Calculated properties

Calculations on P substituting for Se (site 4 of 4) in Ta3MnSe8 (space group Imm2) (1 in 16) with r2SCAN+rVV10 (remark: not the ground state) yield an a of 3.488 Å, a b lattice parameter of 25.23 Å, a lattice constant c of 5.984 Å, an avg. dopant–NN distance (3 neighbors) of 2.387 Å and a relative change in mean atomic volume of 0.662 %. With optPBE-vdW, we obtain for indium at the cadmium position (In_{Cd}) in Cd2HgSe4Zn (space group Amm2) (1 in 8) (remark: doubtful: it includes the strain energy of another functional's geometry) an energy of substitution of 0.5 eV. Calculations on the (10-10) surface of SrPt2Ge (space group P63/mmc) (3.8 Å film) with WC yield an electron work function of 4.0 eV. With GGA-PBEsol, we obtain for a (110) film of CTaZr (about 9 Å thick (on the ordered crystal's own axes), with B for the outermost C) an electron work function of 3.4 eV. With GGA-PBEsol, we obtain for AgCu3Hg3Pt (space group Pmmm) (remark: doubtful: the cell and its end members may not have kept one structure) a formation energy referenced to the Pmmm phases of PtHg4Cu3 and PtAg4Cu3 of -7.357 meV atom⁻¹. Calculations on Br4Cl2HfIn2 (space group C2/m) with GLLB-SC yield a theoretical energy gap of 4.3 eV. With r²SCAN, we obtain for a neutral platinum monovacancy (V_{Pt}) (site 2 of 2) in Pt3W (space group Pmmn) (32-atom cell) an average outward breathing displacement of the defect's nearest neighbours of -0.064 Å and a maximum host-atom displacement of 0.128 Å. Calculations on rock salt strontium monosulfide with HISS yield a theoretical direct band gap of 4.442 eV. Experiment gives it a smallest direct gap of 4.83 eV (NaCl type, single crystal, 2 K, direct gap at X point).